With r²SCAN, we obtain for Sc₄MgSnC₂ (scandium magnesium tin carbide) [P-6m2] a real dielectric function ε1(633 nm) of -1.3 and an optical dielectric constant (imaginary part, 633 nm) of 13.

With r²SCAN, we obtain for Ni₇Si₃ (nickel silicide) [C2/m] a real dielectric function ε1(633 nm) of -3.9 and an optical dielectric constant (imaginary part, 633 nm) of 19.